In-substituted wurtzite AlN (33.3% cation-site substitution), stress-free, one quasi-random Al32In16N48 cell by r²SCAN+rVV10 => mean Born effective charge of Al (perpendicular to c) 2.58 e, mean Born effective charge of Al (along c) 2.70 e, mean Born effective charge of In (perpendicular to c) 2.70 e, mean Born effective charge of In (along c) 2.89 e, mean Born effective charge of N (perpendicular to c) -2.62 e, mean Born effective charge of N (along c) -2.77 e
wurtzite Al0.75Sc0.25N co-doped with Zn (2.08% of cation sites) and Hf (2.08% of cation sites), stress-free, one quasi-random Al34Sc12HfZnN48 cell by r²SCAN+rVV10 => mean Born effective charge of Al (perpendicular to c) 2.61 e, mean Born effective charge of Al (along c) 2.73 e, mean Born effective charge of Sc (perpendicular to c) 3.01 e, mean Born effective charge of Sc (along c) 3.26 e, mean Born effective charge of Zn (perpendicular to c) 1.81 e, mean Born effective charge of Zn (along c) 1.90 e